RPBE ΔSCF on r²SCAN+rVV10 geometries predicts that a surface Ti atom (bonded to H and 7 Si, and to C and Al of the adsorbate; 0.1 Å above the adsorbate-free surface's top heavy atom) beside reacted AlMe2Cl (inserted into a surface bond) on bare C54-TiSi2(001) (coverage 0.64 per nm²) (remark: its lab check passed, but had no case like this; the thin slab distorts; the surface is metastable, as it has a lower form; other products may be lower) has a ΔBE(Ti 2p3/2) vs. the substrate peak of 0.54 eV. HSE06 ΔSCF on r²SCAN+rVV10 geometries predicts that a surface Ti atom (bonded to 5 O, and to N of the adsorbate; 1.0 Å below the adsorbate-free surface's top heavy atom) beside the adsorbed product of the step Hf(NMe2)4 → Hf(NMe2)3* + NMe2* on bare rutile TiO2(110) (coverage 0.87 per nm²) (remark: its lab check passed, but had no case like this; the product may have lower forms; less sure, as electrons probably drifted into a level that the hole pulls down; less sure for a transition metal in a compound) has a ΔBE(Ti 2p3/2) vs. the substrate peak of -0.58 eV.